Computed values

HfZrO4 (Pc), Cu on Hf's site, polar orthorhombic phase, Hf and Zr in alternate (001) planes, charge 0, spin 3/2, about C1 symmetry, nucleus: Zr with 7 O at 2.03 to 2.29 Å, 3.62 Å from the atom with the most spin by PBEsol on HSE06 geometries (remark: hardly checked against measurements for such a metal; a lower, rearranged state exists; the isotropic part is numerically unsure by about 3 MHz; the isotropic part lacks core polarization) -> a_iso(⁹¹Zr) -3.62 MHz
m-ZrO₂, complex formed by F at the O position and an O vacancy, charge 0, spin 1/2, on the O site with 4 Zr at a mean 2.21 Å and the O site with 3 Zr at a mean 2.09 Å, about C1 symmetry, nucleus: Zr with 6 O at 2.09 to 2.26 Å, 3.34 Å from the atom with the most spin by HSE (remark: hardly checked against measurements for such a metal; much of the isotropic part may be the PAW potential's error; the isotropic part is numerically unsure by about 3 MHz; the orbital term is left out, and may be large; the isotropic part lacks core polarization) -> a_iso(⁹¹Zr) 23.3 MHz
ZrSiO4 (I41/amd), vacancy of Zr, charge +1, spin 1/2, about C1 symmetry, nucleus: Zr with 8 O at 2.09 to 2.30 Å, 4.21 Å from the atom with the most spin by r2SCAN on HSE06 geometries (remark: the state is in doubt; the isotropic part is numerically unsure by about 3 MHz; the isotropic part lacks core polarization; in a test radical the isotropic part was over 25% off the all-electron value) -> a_iso(⁹¹Zr) 0.80 MHz